Calculated properties

compound; symmetry; system; functional; result
VW2Se4Te2; P3m1; -; rVV10; volume 23.6 Å³ per atom
AlMn4Hf3; R-3m; -; PBEsol+DMFT; "largest lasting moment of a d shell in the paramagnet 2.257 μB; largest instantaneous moment of a d shell 2.810 μB"
wurtzite-stannite HgAg2GeS4; -; -; MACE-MPA-0+D3(BJ) (machine-learned potential); "shear modulus (Hill average) 11.93 GPa; Young's modulus (Hill average) 33.48 GPa; Poisson's ratio (Hill average) 0.403; longitudinal speed of sound in a polycrystal 3.621 km/s; transverse speed of sound in a polycrystal 1.460 km/s; elastic Debye temperature 173.4 K"
Fe4Pd3Pt; I4/mmm; magnetic moments reversed on every other (001) plane; DFT (PBEsol); "density of states within about 0.4 eV of the Fermi level 0.995 states/eV per atom; largest spin moment on one atom 2.887 μB; energy relative to the ferromagnetic start 51.30 meV per Fe atom"
Al2In2NAs3; P3m1; -; DFT-LDA; density of states within about 0.2 eV of the Fermi level 0.103 states/eV per atom
Co15Mn; Pm-3m; -; DFT (PBEsol); volume 10.7 Å³ per atom
Cu2SrO2; I4_1/amd; [110] axis strained by +2.25%, remaining dimensions unchanged; DFT (PBEsol); mean electron mass 0.34 electron masses
Ti3Se5; C2/c; uniaxially strained by +2.4% along [010]; r2SCAN meta-GGA; "lattice constant a 12.17 Å; lattice constant b 6.386 Å; lattice constant c 9.386 Å; density 5.281 g/cm³; mean distance to the nearest neighbour 2.529 Å; shortest distance from Se to its first shell of neighbours 2.509 Å"